Computed values

Q: What does HSE06+SOC give for holes in α-Ca(BH4)2 [Fddd, No. 70]?
A: The absolute Seebeck coefficient S(T = 600 K) at doping level N = 1e+18 cm⁻³ is 722 μV/K, the absolute Seebeck coefficient S(T = 600 K) at doping level N = 1e+19 cm⁻³ is 524 μV/K, the absolute Seebeck coefficient S(T = 600 K) at doping level N = 1e+20 cm⁻³ is 329 μV/K and the absolute Seebeck coefficient S(T = 600 K) at doping level N = 1e+21 cm⁻³ is 154 μV/K.

Task: estimate the r²SCAN result for Y6RuO12 [R-3] (remark: may be too low, without LO-TO splitting).
Answer: high-frequency edge of the phonon DOS 677 cm⁻¹

Q: What does r²SCAN+rVV10 and r²SCAN give for gamma-GaSe [R3m, No. 160]?
A: The maximum longitudinal piezoelectric coefficient e33* is 0.16 C m⁻², the largest longitudinal piezoelectric charge coefficient is 2.3 pC/N, the max. shear d coefficient is 4.4 pC/N, the absolute value of the hydrostatic piezoelectric modulus dh is 0.8 pC/N, the longitudinal g_max is 26.0 mV m/N and the maximum thickness-mode electromechanical coupling coefficient k_t² is 0.3 %.

Task: estimate the r²SCAN+rVV10 result for CdInPSe [R3m, No. 160].
Answer: high-frequency edge of the phonon DOS 344 cm⁻¹, highest Γ-point LO phonon wavenumber 333 cm⁻¹, first moment of the normalized phonon density of states 164 cm⁻¹, Debye temperature from the mean phonon frequency 316 K, largest gap in the phonon spectrum 76 cm⁻¹ and phonon zero-point energy EZP 30.6 meV atom⁻¹

Task: estimate the r²SCAN+rVV10 and r²SCAN result for Cd5Te4S [R3m] (remark: signs depend on the cell's orientation).
Answer: piezoelectric strain tensor component d15 4.1 pC/N, piezoelectric strain tensor component d22 1.5 pC/N, piezoelectric strain tensor component d31 1.5 pC/N and piezoelectric strain tensor component d33 -4.0 pC/N

When Be2C (Fm-3m) is measured, the cohesive energy is 5.12 eV per atom (cubic, atomization energy from thermochemical data at 298 K) and the density is 2.437 g/cm³ (CaF2 type, X-ray).
Task: estimate the r²SCAN result for Be2C [Fm-3m].
Answer: energy above the ground-state hull 0.0 meV atom⁻¹, cohesive energy per atom 5.36 eV per atom and theoretical density 2.47 g/cm³

Q: What does r²SCAN+U give for CeB2O4Cl [P-1, No. 2]?
A: The energy above the ground-state hull is 0.0 meV atom⁻¹ and the theoretical density is 4.06 g/cm³.

Task: estimate the r²SCAN result for NaCu2NbS4 (sodium copper niobium sulfide) [Ama2, No. 40].
Answer: high-frequency dielectric constant 4.80, index of refraction 2.19, double refraction 0.305, normal-incidence reflectivity from ε∞ 0.139, electronic contribution to the polarizability 25.5 Å³ per formula unit and highest LO frequency of the IR-active modes 471 cm⁻¹

Q: What does r²SCAN give for YSc(BO3)2 [R-3, No. 148] (T = 300 K)?
A: The κL ∥ a (within one 100 nm grain) is 6.5 W m⁻¹ K⁻¹, the single-grain lattice thermal conductivity κl (b axis, 100 nm grain) is 6.5 W m⁻¹ K⁻¹ and the phonon thermal conductivity in the c direction inside one 100 nm grain is 4.6 W m⁻¹ K⁻¹.

Q: What does r²SCAN give for calcio-olivine (Ca2SiO4) (T = 600 K)?
A: The cutoff frequency for 50% of the phonon heat transport is 84 cm⁻¹ and the cutoff frequency for 90% of the phonon heat transport is 217 cm⁻¹.

Task: estimate the HSE06+SOC result for holes in Y2Ti2O7 (yttrium titanium oxide) [Cmc21, No. 36] (remark: The holes are so heavy that they may hop rather than move in bands, which the calculation assumes).
Answer: absolute Seebeck coefficient S(T = 300 K) at doping level N = 1e+18 cm⁻³ 752 μV/K, absolute Seebeck coefficient S(T = 300 K) at doping level N = 1e+19 cm⁻³ 554 μV/K, absolute Seebeck coefficient S(T = 300 K) at doping level N = 1e+20 cm⁻³ 357 μV/K and absolute Seebeck coefficient S(T = 300 K) at doping level N = 1e+21 cm⁻³ 174 μV/K

Q: What does HSE06+SOC give for electrons in V2O3(SeO4)2 [C2/c]?
A: The absolute Seebeck coefficient S(T = 600 K) at doping level N = 1e+18 cm⁻³ is -720 μV/K, the absolute Seebeck coefficient S(T = 600 K) at doping level N = 1e+19 cm⁻³ is -522 μV/K, the absolute Seebeck coefficient S(T = 600 K) at doping level N = 1e+20 cm⁻³ is -325 μV/K and the absolute Seebeck coefficient S(T = 600 K) at doping level N = 1e+21 cm⁻³ is -137 μV/K.

Task: estimate the r²SCAN result for La3AgGeS7 [P63, No. 173].
Answer: F_vib(50 K) 34 meV atom⁻¹, F_vib(100 K) 31 meV atom⁻¹, F_vib(200 K) 12 meV atom⁻¹, F_vib(298 K) -16 meV atom⁻¹, F_vib(600 K) -146 meV atom⁻¹ and F_vib(1000 K) -377 meV atom⁻¹

Q: What does r²SCAN+rVV10 give for Sn2S3 (tin sulfide) [P21/m, No. 11] (T = 600 K)?
A: The b-axis lattice thermal conductivity is 2.0 W m⁻¹ K⁻¹.

Q: What does PBEsol give for Fe4Ir2GaSi (iron iridium gallium silicide) [P-4m2, No. 115]?
A: The room-temperature resistivity is 14 uOhm cm.

Task: estimate the r²SCAN result for Gd6BiO12 (gadolinium bismuth oxide) [R-3, No. 148].
Answer: volume 14 Å^3/atom

Task: estimate the HSE06+SOC result for n-type carriers in PdTeI2 [P-1, No. 2].
Answer: maximum PF/τ at 300 K 9.0 ×10¹⁰ W/(m K² s), maximum PF/τ at 600 K 26 ×10¹⁰ W/(m K² s) and maximum PF/τ at 900 K 44 ×10¹⁰ W/(m K² s)

Task: estimate the r²SCAN result for Sr2InTaO6 (strontium indium tantalum oxide) [P21/c, No. 14].
Answer: rms displacement u_rms of Ta along [100] at T = 298 K 0.055 Å, rms vibrational amplitude of Ta in the b direction at 298 K 0.055 Å, rms thermal displacement of Ta atoms parallel to c at 298 K 0.055 Å, rms displacement u_rms of O along [100] at T = 298 K 0.086 Å, rms vibrational amplitude of O in the b direction at 298 K 0.091 Å and rms thermal displacement of O atoms parallel to c at 298 K 0.088 Å

Task: estimate the r²SCAN+U and HSE06 result for BiMnInO6 [P-31c].
Answer: high-frequency dielectric constant 5.57, ionic dielectric constant ε_ion 9.60, index of refraction 2.36, double refraction 0.363, normal-incidence reflectivity from ε∞ 0.164 and electronic contribution to the polarizability 15.4 Å³ per formula unit

Task: estimate the HSE06+SOC result for holes in SrBr2 (strontium bromide) [Pnma, No. 62].
Answer: absolute Seebeck coefficient S(T = 600 K) at doping level N = 1e+18 cm⁻³ 736 μV/K, absolute Seebeck coefficient S(T = 600 K) at doping level N = 1e+19 cm⁻³ 538 μV/K, absolute Seebeck coefficient S(T = 600 K) at doping level N = 1e+20 cm⁻³ 342 μV/K and absolute Seebeck coefficient S(T = 600 K) at doping level N = 1e+21 cm⁻³ 156 μV/K

Q: What does HSE06+SOC give for Zn2In2S5 (zinc indium sulfide) [P63mc, No. 186]?
A: The a-axis Seebeck coefficient αa (undoped, T = 600 K) is -288 μV/K and the a-axis Seebeck coefficient αa (undoped, T = 900 K) is -171 μV/K.

Task: estimate the r²SCAN and HSE06 result for Mg2Cr3TiS8 (magnesium chromium titanium sulfide) [R-3m, No. 166].
Answer: high-frequency dielectric constant 6.63, ionic dielectric constant ε_ion 4.06, index of refraction 2.57, double refraction 0.009, normal-incidence reflectivity from ε∞ 0.194 and electronic contribution to the polarizability 41.8 Å³ per formula unit

Q: What does r²SCAN+SOC give for holes in HfNiSi (hafnium nickel silicide) [Pnma, No. 62] (remark: The undoped crystal's own electrons and holes change the coefficient by 10 μV/K or more up to 10²⁰ per cm³ at 300 K, up to 10²¹ at 600 K and up to 10²¹ at 900 K, and the second set's often at heavier doping and lower temperature too. Those values, of which some even have their sign reversed, hang on the overlap, and on giving electrons and holes the same relaxation time. HSE06 gives these bands no gap)?
A: The absolute Seebeck coefficient S(T = 600 K) at doping level N = 1e+18 cm⁻³ is -48 μV/K, the absolute Seebeck coefficient S(T = 600 K) at doping level N = 1e+19 cm⁻³ is -47 μV/K, the absolute Seebeck coefficient S(T = 600 K) at doping level N = 1e+20 cm⁻³ is -37 μV/K and the absolute Seebeck coefficient S(T = 600 K) at doping level N = 1e+21 cm⁻³ is 36 μV/K.

Q: What does HSE06 give for La2Zr2O5S2 [I4/mmm, No. 139]?
A: The high-frequency dielectric constant is 4.70, the index of refraction is 2.17, the double refraction is 0.051, the normal-incidence reflectivity from ε∞ is 0.136 and the electronic contribution to the polarizability is 26.1 Å³ per formula unit.

Task: estimate the r²SCAN result for vimsite (CaB2O2(OH)4).
Answer: F_vib(50 K) 170 meV atom⁻¹, F_vib(100 K) 170 meV atom⁻¹, F_vib(200 K) 165 meV atom⁻¹, F_vib(298 K) 156 meV atom⁻¹, F_vib(600 K) 105 meV atom⁻¹ and F_vib(1000 K) -5 meV atom⁻¹

Q: What does r²SCAN give for SbB2O4F [P32, No. 145]?
A: The F_vib(50 K) is 102 meV atom⁻¹, the F_vib(100 K) is 101 meV atom⁻¹, the F_vib(200 K) is 94 meV atom⁻¹, the F_vib(298 K) is 82 meV atom⁻¹, the F_vib(600 K) is 17 meV atom⁻¹ and the F_vib(1000 K) is -120 meV atom⁻¹.

Task: estimate the r²SCAN+rVV10 result for CsGdHgSe3 (cesium gadolinium mercury selenide) [Cmcm, No. 63] (T = 300 K).
Answer: median phonon mean free path for heat conduction 12 nm, thermal-conductivity-weighted median phonon group velocity 1.4 km s⁻¹ and median phonon lifetime (heat-carrying modes) 10 ps

Task: estimate the r²SCAN+U and HSE06 result for Ba3Co2RuO9 (barium cobalt ruthenium oxide) [Cm, No. 8].
Answer: static dielectric constant 19

Task: estimate the r²SCAN+U result for Co3In2O8 (cobalt indium oxide) [C2/m, No. 12].
Answer: volume 10 Å^3/atom

Q: What does r²SCAN+U give for MnTiTeO6 [P-31c, No. 163]?
A: The rms thermal displacement of O atoms parallel to c at 298 K is 0.081 Å and the rms displacement of O perpendicular to c at 298 K is 0.078 Å.

Task: estimate the r²SCAN+U result for CrCl2 (chromium chloride) [Pnnm, No. 58] (T = 300 K).
Answer: cutoff frequency for 50% of the phonon heat transport 69 cm⁻¹ and cutoff frequency for 90% of the phonon heat transport 151 cm⁻¹

Task: estimate the r²SCAN result for green phase BaDy2CuO5.
Answer: high-frequency edge of the phonon DOS 610 cm⁻¹, highest Γ-point LO phonon wavenumber 610 cm⁻¹, first moment of the normalized phonon density of states 279 cm⁻¹, Debye temperature from the mean phonon frequency 536 K, largest gap in the phonon spectrum 0 cm⁻¹ and phonon zero-point energy EZP 51.9 meV atom⁻¹